Calculated properties

compound; theory; remark; migration barrier of the pair of substitutional In and a vacancy on Rh sites (along [001]) [eV]; migration barrier of the pair of substitutional In and a vacancy on Rh sites (along [1-20]) [eV]; migration barrier of the In interstitial or interstitialcy (along [001]) [eV]; migration barrier of the In interstitial or interstitialcy (along [1-20]) [eV]
In diffusion along the Σ5(210)[001] STGB in fcc Rh; RPBE; the same calculation in r2SCAN missed its lab check; 1.74; 1.98; 1.46; 1.97